First-principles data

MgTe3Zn2 (Imm2, #44) by GGA-PBEsol -> calculated widest gap near the Fermi level 1.516 eV, calculated gap between filled and empty levels 1.516 eV
molybdenum, (111)-oriented film, ≈13 Å thick, Mo → In substitution at the outermost Mo sites by GGA-PBEsol -> work function 4.3 eV
aluminum arsenide (I-4m2, #119), neutral vacancy on the As sublattice (V_As), +1.5% biaxial strain in the (001) plane, 32-atom supercell by GGA-PBE -> calculated widest gap near the Fermi level 0.904 eV, calculated gap between filled and empty levels 0.000 eV [expt.: undoped AlAs (F-43m): band gap = 2.17 eV (298 K)]
cubic disodium sulfide, (1 1 1) facet, d_slab = 15.1 Å by GGA-PBE (remark: doubtful: it includes the strain energy of another functional's geometry) -> surface energy 0.2 J/m²
o-hafnium dioxide (Pca2_1, #29), (1 0 0) facet, d_slab = 7.9 Å by r²SCAN (remark: doubtful: it includes the strain energy of another functional's geometry) -> surface energy 1.5 J/m²
barium titanium oxide (Amm2, #38), Cl replacing O (Cl_O) (next to 2 Ti), dopant: Cl, 5.56% by GGA-PBE -> net spin moment of the cell 1 μB, largest spin moment on one atom 0.239 μB
O4Sn3Zn (I4mm, #107), isolated sheet, 3 layers thick by LDA (remark: doubtful) -> mean electron effective mass 0.52 electron masses
NbO8Sc2Ta (P2, #3) by HSE06 -> calculated band gap 5.3 eV